Calculated properties

| Formula | Space group | Case | Theory | Remark | Result |
|---|---|---|---|---|---|
| beta-Ga2O3 | C2/m, monoclinic | vacancy–F complex (Vac_Ga–F_O), charge 0, spin 1, on the Ga site with 4 O at a mean 1.84 Å and the O site with 3 Ga at a mean 1.91 Å, about C1 symmetry, nucleus: F with 2 Ga at 1.95 to 1.97 Å, part of the defect, 7.39 Å from the atom with the most spin | HSE06 hybrid DFT | in a test radical the isotropic part was over 25% off the all-electron value | isotropic ¹⁹F hyperfine coupling constant -0.09 MHz; axial component b of the fluorine-19 hyperfine interaction (A∥ = a_iso + 2b) 1.22 MHz |
| bixbyite In2O3 | - | F–C complex (F_O–C_O), charge 0, spin 1/2, about C1 symmetry, nucleus: F with 2 In at 2.16 to 2.19 Å, part of the defect, 3.0 Å from the atom with the most spin | DD-PBE0 on HSE06 geometries | this charge is never the stable one | isotropic ¹⁹F hyperfine coupling constant 5.12 MHz; axial component b of the fluorine-19 hyperfine interaction (A∥ = a_iso + 2b) 9.78 MHz; Voronoi spin population of the atom 0.005 electrons |